First-principles data

compound & symmetry & system & method & remark & WF [eV] \\
\hline
Ge2Te3 & - & aluminum-for-germanium substitution (4-fold site) in a sheet, 3.57% Al doping & DFT-r2SCAN & - & 5.14 \\
hexagonal Y2MnGa3(10-10) & #194 & 4.8 Å slab & DFT-r2SCAN & - & 3.10 \\
ordered Ga0.5Al0.5Se & - & bismuth-for-selenium substitution (next to 3 Ga) in a sheet, 25% Bi doping & N12 & doubtful & 4.70 \\
triclinic Sc5SeS5(010) & #2 & 16.4 Å slab & DFT-HSE06 & - & 3.28 \\
cubic MgPt3(111) & #221 & 9.0 Å slab & SCAN+rVV10 & - & 5.03 \\
BaSrPtGe & R3m & (11-20) surface, 11.0 Å film & DFT (LDA) & - & 3.00 \\
tetragonal YRhPO(100) & #129 & 3.9 Å slab & MS-B86bl & - & 4.45 \\
hexagonal Hf4InC2Sb(11-20) & #187 & 6.7 Å slab & r2SCAN+SOC & - & 3.68 \\
orthorhombic LaNi2Al5(010) & #71 & 17.5 Å slab & DFT-r2SCAN & - & 4.02 \\
Rh2Si & Pnma & (100) surface, 10.7 Å film & r2SCAN+rVV10 & - & 4.50 \\
Co2AgAl4 & R3m & (11-20) surface, 5.6 Å film & DFT-PBEsol & - & 4.27 \\
tetragonal Pd4SiP(110) & #141 & 4.0 Å slab & MS-PBEl & - & 4.76 \\